Calculated properties

Q: What does HSE06 ΔSCF on r2SCAN geometries give for Sc replacing Si adjacent to a Si-on-C antisite in 4H-silicon carbide (4H polytype, charge +3, on the Si site with 4 C at 1.88 to 1.89 Å and the C site with 4 Si at 1.89 Å, atom: C with 5 Si at 1.91 to 2.00 Å, 1.9 Å from the defect) (remark: such values missed their lab check)?
A: The ΔEB(C 1s) relative to the same site in the perfect lattice is 2.11 eV and the C 1s core-level binding energy shift relative to the average over C sites in the perfect crystal is 2.13 eV.

Q: What does r2SCAN ΔSCF on r2SCAN+rVV10 geometries give for a C atom (bonded to H and 2 C, and to Ni of the surface) of intact adsorbed CpH on clean NiSi(010) (Pnma setting, b the shortest axis) (coverage = 0.89/nm2) (remark: not checked against measurements; the thin slab distorts; the surface is metastable, as it has a lower form)?
A: The core-level C 1s binding-energy shift (relative to C bonded to H and 2 C in gaseous CpH, 1.35 and 1.46 Å from its heavy neighbours, after adding the adsorbate-free surface's work function) is -1.33 eV, the initial-state part of the C 1s shift (relative to C bonded to H and 2 C in gaseous CpH, 1.35 and 1.46 Å from its heavy neighbours, after adding the adsorbate-free surface's work function) is 1.53 eV and the final-state (screening) part of the C 1s shift (relative to C bonded to H and 2 C in gaseous CpH, 1.35 and 1.46 Å from its heavy neighbours, after adding the adsorbate-free surface's work function) is -2.86 eV.

Task: estimate the RPBE ΔSCF on r2SCAN+rVV10 geometries result for a C atom (in C2H6N; bonded to 3 H and N; one of 2 alike) of the adsorbed product of the step SiMe3* → SiMe2* + Me* (earlier: SiMe3(NMe2) dissociates at its bond to NMe2) on clean Rh(111) (coverage = 1.01/nm2) (remark: not checked against measurements; the product may have lower forms).
Answer: core-level C 1s binding-energy shift (relative to C bonded to 3 H and N in gaseous SiMe3(NMe2), after adding the adsorbate-free surface's work function) -1.08 eV

Q: What does PBEsol ΔSCF on r2SCAN+rVV10 geometries give for a C atom (in C3H9O3Si; bonded to 3 H and Si; one of 2 alike) of the adsorbed product of the step O-SiMe3* + O3 → O-SiMe2(CH2-OOOH)* (earlier: SiMe3(NMe2) binds at O-H and loses NMe2 as HNMe2) on α-cristobalite SiO2(101) with 4.9 single silanols per nm² (coverage 0.61 per nm²) (remark: not checked against measurements; the product may have lower forms)?
A: The C 1s core-level shift relative to C bonded to 3 H and one Si in gas-phase SiMe3(NMe2) is -0.03 eV.

Task: estimate the HSE06 ΔSCF on r2SCAN+rVV10 geometries result for a C atom (bonded to 3 H and In; one of 2 alike) of intact adsorbed InMe3 on bare m-HfO2(001) surface (coverage = 0.95/nm2) (remark: not checked against measurements; the surface is metastable, as it has a lower form).
Answer: C 1s XPS chemical shift vs. gas-phase In(CH3)3 (C bonded to 3 H and In) -0.01 eV

Q: What does PBEsol ΔSCF on r2SCAN+rVV10 geometries give for a C atom (in C4H10AlO; bonded to H, O and 2 C) of the adsorbed product of the step O-H* + AlMe2(OiPr) → O-AlMe(OiPr)* + CH4 on hydroxylated monoclinic ZrO2(001) surface (7.5 bridging OH/nm²) (coverage = 0.93/nm2) (remark: not checked against measurements; the product may have lower forms)?
A: The chemical shift of the C 1s binding energy against C with H, O and 2 C neighbours in a free dimethylaluminium isopropoxide (DMAI) molecule is -0.96 eV.

Q: What does PBEsol ΔSCF on r2SCAN+rVV10 geometries give for a C atom (in C2H5; bonded to 2 H and C, and to Si of the surface) of reacted ZnEt2 (split into C2H5Zn (on Ge and O) and C2H5 (on Si)) on Si0.5Ge0.5(100) with Si–OH and Ge–H on every dimer, alternating sides along the dimer row (coverage = 0.82/nm2) (remark: not checked against measurements; one random arrangement of the alloy; other products may be lower)?
A: The ΔEB(C 1s) vs. C bonded to 2 H, C and Zn in the free ZnEt2 molecule is -1.16 eV.

Task: estimate the PBEsol ΔSCF on r2SCAN+rVV10 geometries result for a C atom (in C6H14N; bonded to H, N and 2 C; one of 2 alike) of the adsorbed product of the step SiH3* → SiH2* + H* (earlier: SiH3(NiPr2) dissociates at its bond to NiPr2) on clean TiN(100) (coverage = 0.86/nm2) (remark: not checked against measurements; the product may have lower forms; the hole is probably overscreened in this small cell).
Answer: core-level C 1s binding-energy shift (relative to C bonded to H, N and 2 C in gaseous SiH3(NiPr2), after adding the adsorbate-free surface's work function) -2.31 eV

Task: estimate the r2SCAN ΔSCF on r2SCAN+rVV10 geometries result for a C atom (bonded to 3 H and C) of intact adsorbed acetic acid on clean Pd(111) (coverage = 0.95/nm2) (remark: not checked against measurements; the hole is probably overscreened in this small cell; a charge-transfer final state, so the main line may lie higher).
Answer: work-function-corrected C 1s BE shift (adsorbate-free surface Φ added) relative to C bonded to 3 H and C in gas-phase AcOH -0.56 eV and core-hole relaxation part of the work-function-corrected ΔEB(C 1s) w.r.t. C attached to 3 H and C in gas-phase AcOH (adsorbate-free surface's φ added) -1.59 eV

Task: estimate the r2SCAN ΔSCF result for N at a substitutional site adjacent to Sn at a substitutional site in carbon (space group Fd-3m) (charge -1, atom: C with 3 C at 1.48 to 1.54 Å and 1 Sn at 2.32 Å, 2.2 Å from the defect) (remark: such values missed their lab check; one k-point can split like atoms by about 0.3 eV).
Answer: C 1s binding energy shift with respect to the pristine bulk -3.73 eV, initial-state C 1s binding-energy shift with respect to the pristine crystal -3.31 eV and core-hole screening component of the carbon 1s XPS chemical shift vs. the defect-free crystal -0.42 eV

Task: estimate the r2SCAN ΔSCF on r2SCAN+rVV10 geometries result for a C atom (in a molecule with no bond to the surface; bonded to H, 2 C and Zr; one of 5 alike) of intact adsorbed ZrCp(NMe2)3 on β-Si3N4(0001) with 6.0 NH2 and 6.0 NH per nm² (coverage 0.67 per nm²) (remark: not checked against measurements).
Answer: C 1s binding energy shift with respect to C bonded to H, 2 C and Zr in the free CpZr(NMe2)3 molecule -0.57 eV, initial-state part of the C 1s shift (relative to C bonded to H, 2 C and Zr in gaseous ZrCp(NMe2)3) 0.05 eV and final-state (screening) part of the C 1s shift (relative to C bonded to H, 2 C and Zr in gaseous ZrCp(NMe2)3) -0.62 eV

Q: What does r2SCAN ΔSCF on r2SCAN+rVV10 geometries give for a C atom (bonded to 2 H and 2 C; one of 2 alike) of intact adsorbed butanal on amorphous Si2N2O terminated with 1.7 NH2, 3.4 OH and 3.4 NH per nm² (coverage = 0.85/nm2) (remark: not checked against measurements; one small patch, and a learned potential made the glass; the surface is metastable, as it has a lower form)?
A: The core-level C 1s binding-energy shift (relative to C bonded to 2 H and 2 C in gaseous butanal, a mean over 2 such atoms) is -0.92 eV, the initial-state part of the C 1s shift (relative to C bonded to 2 H and 2 C in gaseous butanal, a mean over 2 such atoms) is -0.03 eV and the final-state (screening) part of the C 1s shift (relative to C bonded to 2 H and 2 C in gaseous butanal, a mean over 2 such atoms) is -0.89 eV.

Q: What does RPBE ΔSCF on r2SCAN+rVV10 geometries give for a C atom (bonded to H, 2 C and Sc; one of 10 alike) of intact adsorbed ScCp3 on bare Cu(111) (coverage 1.14 per nm²) (remark: not checked against measurements; partly dissociated, with a bond stretched by over 18%; a charge-transfer final state, so the main line may lie higher)?
A: The core-level C 1s binding-energy shift (relative to C bonded to H, 2 C and Sc in gaseous ScCp3, after adding the adsorbate-free surface's work function) is -0.11 eV.

Task: estimate the PBEsol ΔSCF on r2SCAN+rVV10 geometries result for a C atom (bonded to O and 2 C, and to Pt of the surface; C-O 1.34 Å, C-C 1.43 to 1.53 Å, C-surface Pt 2.24 Å) of intact adsorbed hexafluoroacetylacetone (enol) on clean Pt(111) (coverage = 0.94/nm2) (remark: not checked against measurements).
Answer: core-level C 1s binding-energy shift (relative to C bonded to O and 2 C in gaseous Hhfac, 1.31, 1.36 and 1.52 Å from its heavy neighbours, after adding the adsorbate-free surface's work function) -2.41 eV

Task: estimate the PBEsol ΔSCF on r2SCAN+rVV10 geometries result for a C atom (in C2CoNO3; bonded to O and Co) of reacted Co(CO)3(NO) (split into C2CoNO3 (on Ir) and CO (on Ir)) on clean Ir(111) (coverage = 0.98/nm2) (remark: not checked against measurements; other products may be lower).
Answer: C 1s CLS with the bare substrate's work function added, vs. gaseous Co(CO)3(NO) (C site bonded to O and Co) -2.62 eV

Task: estimate the r2SCAN ΔSCF on r2SCAN+rVV10 geometries result for a C atom (bonded to 3 H and N; C-N 1.47 Å; one of 2 alike) of intact adsorbed Sn(NMe2)4 on (2×1)-reconstructed Si(100) surface with each dimer atom capped by one F (coverage = 0.85/nm2) (remark: not checked against measurements; at best metastable, as a reacted form is lower).
Answer: C 1s core-level shift relative to C bonded to 3 H and N in gas-phase Sn(NMe2)4 0.73 eV, initial-state C 1s binding-energy shift vs. C bound to 3 H and N in gas-phase TDMASn 2.40 eV and final-state contribution to the C 1s core-level shift vs. C bonded to 3 H and N in gas-phase Sn(NMe2)4 -1.67 eV

Q: What does PBEsol ΔSCF on r2SCAN+rVV10 geometries give for a C atom (in CH3O3S; bonded to 3 H and S) of the adsorbed product of the step OH* + MeSO3H → O3SMe* + H2O on hydroxylated anatase TiO2(001), with 4.7 terminal OH per nm² (coverage 0.78 per nm²) (remark: not checked against measurements; the real surface's full reconstruction is left out; the product may have lower forms)?
A: The EB(C 1s) − EB(C 1s, C bonded to 3 H and S in gas-phase MeSO3H) is -1.04 eV.

Task: estimate the RPBE ΔSCF on r2SCAN+rVV10 geometries result for a C atom (bonded to H and 2 C; one of 4 alike) of intact adsorbed benzotriazole on Ru(0001) surface with a 1/4 ML p(2×2) oxygen adlayer in hcp hollow sites (coverage = 0.99/nm2) (remark: not checked against measurements).
Answer: core-level C 1s binding-energy shift (relative to C bonded to H and 2 C in gaseous benzotriazole, a mean over 4 such atoms, after adding the adsorbate-free surface's work function) -1.54 eV

Task: estimate the RPBE ΔSCF on r2SCAN+rVV10 geometries result for a C atom (bonded to 3 H and Al) of intact adsorbed AlHMe2 on clean Mo(110) (coverage = 0.89/nm2) (remark: not checked against measurements; partly dissociated, with a bond stretched by over 18%; at best metastable, as a reacted form is lower).
Answer: core-level C 1s binding-energy shift (relative to C bonded to 3 H and Al in gaseous AlHMe2, after adding the adsorbate-free surface's work function) -1.64 eV

Q: What does HSE06 ΔSCF give for a C atom (bonded to 1 H at 1.09 Å, 1 C at 1.70 Å and 2 Si at 1.86 to 1.87 Å; 3.8 Å from the defect's centre; 0.1 Å into the amorphous SiO2 from the interface at the Si face (0001) of 4H-SiC) at an O vacancy (charge +2; 2.7 Å into the amorphous SiO2 from the interface at the Si face (0001) of 4H-SiC) in a stack of SiO2 on the (0001) and (000-1) surfaces of 4H-SiC (remark: atoms' shifts narrowly missed their lab check; one small model of the interface; includes this model's interface dipole; not converged with the cell's size)?
A: The C 1s core-level shift (CLS) referenced to the average binding energy inside the 4H-SiC with the defect absent is 2.86 eV.

Task: estimate the PBEsol ΔSCF on r2SCAN+rVV10 geometries result for a C atom (in CH3; bonded to 3 H, and to 3 W of the surface) of the adsorbed product of the step GaMe3 → GaMe2* + Me* on bare W(110) (coverage 0.88 per nm²) (remark: not checked against measurements; the product may have lower forms).
Answer: EB(C 1s) + Φ(adsorbate-free surface) − EB(C 1s, C bonded to 3 H and Ga in gas-phase GaMe3) -0.20 eV

Task: estimate the PBEsol ΔSCF on r2SCAN+rVV10 geometries result for a C atom (in C5MoO5; bonded to O and Mo; one of 2 alike) of the adsorbed product of the step Mo(CO)6 → Mo(CO)5* + CO* on bare Ta(110) (coverage 0.81 per nm²) (remark: not checked against measurements; the product may have lower forms).
Answer: C 1s core-level shift (work function of the adsorbate-free surface added) with respect to C bound to O and Mo in gaseous molybdenum hexacarbonyl -2.72 eV

Q: What does PBEsol ΔSCF on r2SCAN+rVV10 geometries give for a C atom (bonded to H and 2 C, and to Ta of the surface; C-C 1.44 to 1.52 Å, C-surface Ta 2.37 Å; one of 4 alike) of intact adsorbed aniline on bare cubic TaN(100), distorted (coverage 0.65 per nm²) (remark: not checked against measurements; the thin slab distorts; the surface is metastable, as it has a lower form; the slab is probably too thin, so it may be 0.4 eV off)?
A: The core-level C 1s binding-energy shift (relative to C bonded to H and 2 C in gaseous aniline, a mean over 4 such atoms, after adding the adsorbate-free surface's work function) is -2.12 eV.

Q: What does HSE06 ΔSCF on r2SCAN+rVV10 geometries give for a C atom (in C6H16NSi; bonded to 3 H and C; one of 4 alike) of reacted SiH3(NiPr2) (split into C6H16NSi (on O) and H (on Zn)) on hydroxylated (0001) slab of wurtzite ZnO (bridging OH: 5.6 nm⁻²) (coverage = 0.92/nm2) (remark: not checked against measurements; the slab has an unscreened polarization field; other products may be lower)?
A: The C 1s core-level shift with respect to C bound to 3 H and another C in gaseous SiH3(NiPr2) is -1.87 eV.

Task: estimate the HSE06 ΔSCF on r2SCAN+rVV10 geometries result for a C atom (bonded to 3 H and C; one of 2 alike) of intact adsorbed iPrOH on bare In0.5Ga0.5As(110) (coverage 0.69 per nm²) (remark: not checked against measurements; the alloy is an ordered stand-in).
Answer: core-level C 1s binding-energy shift relative to C bonded to 3 H and C in gaseous iPrOH, a mean over 2 such atoms -0.48 eV

Q: What does RPBE ΔSCF on r2SCAN+rVV10 geometries give for a C atom (in CH3AlCl2; bonded to 3 H and Al, and to Ti of the surface) of reacted AlMeCl2 (inserted into a surface bond) on bare TiSi2 (001) substrate (C54 phase) (coverage = 0.64/nm2) (remark: not checked against measurements; the thin slab distorts; the surface is metastable, as it has a lower form; other products may be lower)?
A: The core-level C 1s binding-energy shift (relative to C bonded to 3 H and Al in gaseous AlMeCl2, after adding the adsorbate-free surface's work function) is -2.64 eV.

Task: estimate the r2SCAN ΔSCF result for C replacing O adjacent to F replacing O in corundum (alumina) (charge -3, atom: C with 5 Al at 1.89 to 2.07 Å, part of the defect) (remark: such values missed their lab check; less sure, as charge may have moved towards the hole).
Answer: C 1s XPS chemical shift vs. C on the Al site (q = +1) -13.15 eV and final-state component of the C 1s CLS (vs. C_Al with q = +1) -0.76 eV